Ti2NiAs (P21/m), (100) surface, d_slab = 9.3 Å; GGA-PBEsol; surface formation energy 1.90 J m⁻²
PtNi3 (R-3m), (11-20) surface, d_slab = 7.8 Å; MACE-MPA-0 (machine-learned potential); surface formation energy 2.31 J m⁻²
half-Heusler LiGaSi, (110) surface, d_slab = 16.4 Å; r2SCAN meta-GGA; surface formation energy 1.02 J m⁻²
scheelite SrWO4, (101) surface, d_slab = 4.9 Å; r²SCAN+SOC (remark: doubtful: it includes the strain energy of another functional's geometry); surface formation energy 0.55 J m⁻²